Calculated properties

gaseous Bi(OMe), name: methoxobismuth | G0W0@ωB97X-D3(BJ)//ωB97X-D3(BJ) (remark: not checked against measurements) | binding energy of occupied level 7, counted from the highest, with levels of like energy grouped 14.2 eV | binding energy of occupied level 8, counted from the highest, with levels of like energy grouped 15.1 eV | binding energy of occupied level 9, counted from the highest, with levels of like energy grouped 17.5 eV | binding energy of occupied level 10, counted from the highest, with levels of like energy grouped 18.9 eV | binding energy of occupied level 11, counted from the highest, with levels of like energy grouped 21.8 eV | binding energy of occupied level 12, counted from the highest, with levels of like energy grouped 29.8 eV
nitrogen vacancy near the Al2SiO5/GaN(0001) interface, 6.2 Å into the GaN from interface 2, the N face, (000-1), of GaN against Al2SiO5, total charge +1, reaction: the N vacancy + H2 → 2 H on its cations | HSE (remark: one path at one site in one model; the H2 is bound to the site; not checked against measurements) | reverse reaction barrier 1.92 eV
gaseous TeH(tBu), name: (tert-butyl)hydridotellurium | G0W0@ωB97X-D3(BJ)//ωB97X-D3(BJ) (remark: not checked against measurements) | binding energy of occupied level 8, counted from the highest, with levels of like energy grouped 15.6 eV | binding energy of occupied level 9, counted from the highest, with levels of like energy grouped 17.8 eV | binding energy of occupied level 10, counted from the highest, with levels of like energy grouped 19.9 eV | binding energy of occupied level 11, counted from the highest, with levels of like energy grouped 22.6 eV | binding energy of occupied level 12, counted from the highest, with levels of like energy grouped 25.7 eV
beta-Si3N4, magnesium–boron complex (Mg_Si–B_Si), charge -2, spin 1/2, about Cs symmetry, nucleus: Si with 4 N at 1.72 to 1.74 Å, 3.36 Å from the atom with the most spin, mean of 2 alike | HSE (remark: the isotropic part lacks core polarization) | ²⁹Si Fermi contact term 1.84 MHz | ²⁹Si dipolar hyperfine coupling T (A∥ = a_iso + 2T) -0.48 MHz
regular Sn-Al bond with added F near the interface of amorphous Al2O3 on SnO(001), 0.7 Å from interface 1 on the SnO side | r2SCAN+rVV10 (remark: one site in one model; the passivant doesn't stay bonded at the defect; not checked against measurements) | energy cost of removing the bound F as a free atom with the Fermi energy at the valence band edge Ev of SnO 4.69 eV | fluorine binding energy referenced to the isolated atom (Fermi energy at the center of the SnO bandgap, positive if favorable) 4.69 eV | energy cost of removing the bound F as a free atom with EF at the conduction band edge of SnO 4.69 eV
Au (Fm-3m), potassium impurity atoms dissolved | r²SCAN (remark: this method missed its lab check on differences between solutes) | activation energy for vacancy-mediated diffusion at equilibrium, referenced to the most stable site 0.51 eV
AsH3 adsorbed on bare bixbyite In2O3(111), coverage 0.56 per nm², intact | RPBE-D3//r2SCAN+rVV10 (remark: not checked against measurements; at best metastable, as a reacted form is lower in r2SCAN+rVV10) | E_slab+ads − E_slab − E_ads,free -0.49 eV
TS2 for Si–N bond cleavage of SiF3–NHSi(NH2)3 by HF/H3O⁺ in water, a cluster model of Si₃N₄, 3 further explicit waters, etchant at 1 mol/L, its parts already together, associative path; at this point: H transfer | B3LYP-D4/C-PCM | d(Si–N) for the bond to the leaving group 1.807 Å | magnitude of the imaginary frequency ν‡ 930 1/cm
bond-breaking step that turns adsorbed COH into adsorbed CO plus hydrogen adatom on Al/Ru-terminated RuAl(110) | harmonic transition-state theory on RPBE//rev-vdW-DF2 | log10 k_fwd (s⁻¹) at 200 °C 5.0 | log10 k_fwd (s⁻¹) at 300 °C 6.4 | log10 k_fwd (s⁻¹) at 400 °C 7.5 | log10(k_rev/s⁻¹) at 300 °C, per site at unit coverages -5.5
polar orthorhombic (Pca21) Hf0.5Zr0.5O2 with Sc on 3.12% of the cation sites and F on 1.56% of the anion sites, zero stress, single Zr16Hf15ScO63F SQS, single domain, axis 1 ∥ long axis, axis 3 ∥ P (fluorite reference) | r²SCAN (remark: not checked against measurements) | elastic tensor component C44 90 GPa | elastic tensor component C55 88 GPa | elastic tensor component C66 127 GPa
a-La2O3, reaction La-O + H2O → La-OH + H-O of one molecule with one La-O bond, one scissile bond of 2.45 Å picked for a low-energy TS, attacked La centre bearing 6 O, departing O bearing 4 La at 91°, 102° and 152° to the scissile bond | rev-vdW-DF2 on r2SCAN+rVV10 geometries (remark: barely checked against measurements; a learned potential made the glass; other bonds change too; probably about 0.2 eV too low, to judge by coupled cluster on molecules; the search is unsure in glasses with a metal; the attacked bond doesn't fully break) | ETS (vs. free gas + empty glass) -1.30 eV
4H-SiC (P6_3mc), hydrogen–germanium complex (H_i–Ge_Si), quasi-cubic Si site, spin moment 1 μB in charge state 0 and 0 μB in charge state -1 | DD-r2SCAN (remark: one charge is never the lowest (negative U); the pair isn't bound at some charges; such values missed their lab check) | full width at half maximum of the emission band at 0 K for electron capture at charge 0 0.52 eV | emission FWHM at 0 K for hole capture in charge state -1 0.47 eV
Rh atom inserted into amorphous MgAl2O4, total charge +1, sample mean over the set of cells | PBEsol on r2SCAN geometries (remark: not checked against measurements; a learned potential made the glass; an electronic state is unsure; a lower path may be missing) | migration barrier over 10 Å from the lowest-energy site 1.94 eV
Pt(CH3)2(CO)2* dissociation into Pt(CH3)(CO)2* and CH3* on Pt(111) | harmonic transition-state theory on rev-vdW-DF2 (remark: this method missed its lab check on barriers) | log10 k_fwd (s⁻¹) at 200 °C 5.4 | log10 k_fwd (s⁻¹) at 300 °C 6.6 | log10 k_fwd (s⁻¹) at 400 °C 7.5 | base-10 logarithm of the reactive sticking coefficient at 300 °C 0.0
2H-WSe2 (P63/mmc) doped on the Se site to Sb/(Sb + Se) = 6.25% (2.0×10²¹ cm⁻³), bulk layered host at its undoped r2SCAN+rVV10 lattice constants, regularly spaced neutral dopants, without spin-orbit effects | HSE06 on r2SCAN+rVV10 geometries (remark: not checked against measurements) | free-hole-to-acceptor ratio p/NA 1 | calculated band gap Eg of the undoped host 1.496 eV
clean Mo(110), C atom (bonded to 2 H, N and C; one of 6 alike) of intact adsorbed Ta(NtBu)(NEt2)3, surface coverage 0.65 nm⁻² | PBEsol ΔSCF on r2SCAN+rVV10 geometries (remark: its lab check passed, but had no case like this) | BE(C 1s) relative to the Fermi edge with single-line experimental calibration 285.43 eV